| Crystal | Space group | System | Theory | Remark | Result | measured |
|---|---|---|---|---|---|---|
| β-As2Mg3 | - | biaxial ε∥ = -1%, (10-10) plane | GW (G₀W₀@PBE) | - | calculated Eg^dir 1.645 eV | unstrained As2Mg3 (cubic, Ia-3): band gap = 2.6 eV |
| ScSbSe2Te | R3m | - | PET-OMat-S+D3(BJ) (machine-learned potential) | - | lowest zone-center optical phonon frequency (negative if imaginary) 53.80 cm⁻¹ | - |
| CoF3 | Pm-3m, no. 221 | - | PBEsol | - | calculated E_gap 0.00 eV | - |
| ordered Zr0.5Ti0.5O2 | Pmn21, no. 31 | - | PBE | - | atomic volume 11.9 Å³ per atom | - |
| Al4Cu | Ccce, no. 68 | - | MACE-MPA-0 (machine-learned potential) | - | enthalpy of formation 0.01 eV atom⁻¹ | - |
| 1T-HfSe2 | P-3m1 | +3% biaxial strain in the (0001) plane | PBE+rVV10L | - | atomic volume 26.6 Å³ per atom | - |
| CuCr2S2Te2 | Cm | - | PBEsol | - | atomic volume 19.7 Å³ per atom | - |
| Ni3Sn-type InTi3 | - | - | r2SCAN | doubtful | average DOS within approximately ±0.2 eV of the Fermi level 0.744 states/eV per atom | - |
| BiCl5Li2 | I4/m, no. 87 | - | AM05 | - | lowest zone-center optical phonon frequency (negative if imaginary) -131.3 cm⁻¹ | - |
| NiOSrTe | Cmcm, no. 63 | under 2 GPa | PBEsol | - | distance from strontium to the furthest atom in its first coordination sphere 2.539 Å; (V − V0)/V0 -3.975 % | - |
| ordered PbHf0.5Ti0.5O3 | Pmm2, no. 25 | - | PBEsol | - | calculated Eg^dir 2.285 eV | - |
| ζ′-Au5Sn | - | biaxially strained by +1.5% in the (0001) plane, cell otherwise fixed | PBE | - | average DOS within approximately ±0.2 eV of the Fermi level 0.295 states/eV per atom | - |